Sr₂MnFe₃As₄ (space group P4₂/mcm, no. 132)
functional: r²SCAN
V/N: 20 A^3/atom

Lu₂CuGa₃ (space group P3m1, no. 156), (0001) facet
functional: r²SCAN
surface energy γ: 1.4 J/m^2

Ge₂NbOF₇ (space group Pc, no. 7)
functional: r2SCAN+rVV10
D_calc: 4.04 g/cm^3
energy relative to competing phases: 4 meV per atom
E_coh: 4.88 eV atom⁻¹

PbLa₂Bi₉O₂Se₇ (space group Cm, no. 8)
functional: r²SCAN
formation energy per atom: -0.9 eV atom⁻¹

Nb₁₀O₂₃ (space group C2/m, no. 12), (001) facet, slab: large
functional: BEEF-vdW, on RPBE's structures
E_ads(H) from BEEF-vdW: 0.79 eV

TlYS₂ (space group R3̄m, no. 166)
functional: HSE
calculated lowest direct bandgap: 3.25 eV
calculated SOC-corrected band gap: 1.92 eV

InPO₄ (space group Pmn2₁, no. 31)
functional: HSE
calculated band-gap energy: 4.9 eV
experimental value: InPO4 (Cmcm): band gap = 3.8 eV

CoNi₃Pt₂ (space group C2/m, no. 12)
functional: r²SCAN
maximum local moment m_max: 2.14 μB
magnetic polarization J: 0.79 T
magnitude of the spin polarization at the Fermi level: 66 %
energy gain of the FM state over the most stable alternative spin configuration: 34 meV per magnetic atom

Ag₂ZnBe₃Al₂Te₈ (space group P1, no. 1)
functional: HSE06 with spin-orbit coupling where it matters, at 300 K
HSE06 hole DOS mass: 0.47 m_0

NaAgGeF₆ (space group P321, no. 150)
functional: r²SCAN
self-trapped hole level depth: 3.36 eV
STH binding energy: 1.65 eV

Ho2Pt (space group Pnma)
functional: GGA-PBEsol
shear modulus G: 26 GPa
E: 70 GPa

Co₂B (space group I4/mcm, no. 140), (332) facet
functional: r²SCAN
work function Φ: 4.9 eV

Ba₃LaH₉ (space group P3m1, no. 156)
functional: r²SCAN
V/N: 18 A^3/atom

Dy₆Ni₁₆Ge₇ (space group Fm3̄m, no. 225)
functional: r²SCAN
remark: 4f levels left out
calculated band-gap energy: 0.0 eV

Cu₃Mg₁₆O₁₉ (space group P1, no. 1)
functional: r2SCAN+U (on a learned potential's structures, which DFT didn't relax again where its forces were small, with any size correction from that potential's own relaxations)
remark: here with no correction for the supercell's size
activation energy for oxygen migration by the vacancy mechanism along the most favourable path: 2.73 eV

LiSr₆La₂V₃O₁₆ (space group C2/m, no. 12), (001) facet
functional: r2SCAN+U
adsorption energy of atomic hydrogen on a surface anion: -1.13 eV

MgAl₄As₄Te (space group P2₁, no. 4)
functional: HSE
calculated band-gap energy: 2.5 eV

NbO2F (space group P3121)
functional: r2SCAN+rVV10
shear modulus G: 68 GPa
E: 168 GPa

Y₄Ta₁₂O₃₅S (space group Pm, no. 6)
functional: r2SCANh
total magnetic moment per atom: 0.0 Bohr magnetons per atom

Ca15Hf2Ti13Tc2O48 (space group P1)
functional: HSE
calculated band-gap energy: 2.1 eV

Co₂WN₃ (space group Cm, no. 8)
functional: r²SCAN
D_calc: 8.37 g/cm^3
energy relative to competing phases: 150 meV per atom
E_coh: 5.39 eV atom⁻¹
total density of states (TDOS) at E_F: 0.14 per eV per atom

Zr₂TiN₃ (space group I4/mmm, no. 139)
functional: r²SCAN
D_calc: 6.65 g/cm^3
energy relative to competing phases: 64 meV per atom
E_coh: 6.96 eV atom⁻¹
total density of states (TDOS) at E_F: 0.38 per eV per atom

Sr₈Ti₇SiO₂₄ (space group R3̄, no. 148)
functional: r²SCAN
D_calc: 5.16 g/cm^3
energy relative to competing phases: 30 meV per atom
E_coh: 6.40 eV atom⁻¹

Ba₅BiSc₂O₇ (space group P4/mmm, no. 123)
functional: r²SCAN
formation energy per atom: -3.0 eV atom⁻¹

GeI₂ (space group P3̄m1, no. 164)
functional: r2SCAN+rVV10
formation energy per atom: -0.3 eV atom⁻¹
experimental value: GeI2 (trigonal, P-3m1): formation enthalpy = -78 kJ/mol, or -0.269 eV/atom

BaLaMgSbO₆ (space group Pc, no. 7)
functional: HSE
calculated band-gap energy: 5.1 eV

Na₄Pt₃Bi₂ (space group P6̄2m, no. 189), face: (0 0 1)
functional: r2SCAN, with faces that a learned potential relaxed and DFT didn't
5 nm particle formation energy from slabs optimized with a machine learning potential rather than DFT: -0.214 eV atom⁻¹

K₂LiAlAs₂ (space group P4̄m2, no. 115)
functional: r2SCAN+rVV10
calculated band-gap energy: 0.9 eV

Y₂Zr₄C₅F₂ (space group R3̄m, no. 166)
functional: HSE
calculated band-gap energy: 0.0 eV

Sc6SbSe4 (space group Cmcm)
functional: r²SCAN
elongation of the equilibrium crystal shape: 1.26
ECS flatness: 1
percentage area of the main crystallographic form in the equilibrium habit: 54 %
mean specific surface energy of the Wulff polyhedron: 0.69 J/m^2
formation energy at a particle size of 5 nm: -1.409 eV atom⁻¹
equilibrium crystal shape (ECS) sphericity Ψ: 0.87

NaSiTe₂ (space group P4̄2₁c, no. 114)
functional: r2SCAN+rVV10
D_calc: 3.83 g/cm^3
energy relative to competing phases: 74 meV per atom
E_coh: 3.20 eV atom⁻¹

MgNiSi (space group P63mc)
functional: r²SCAN
total magnetic moment per atom: 0.0 Bohr magnetons per atom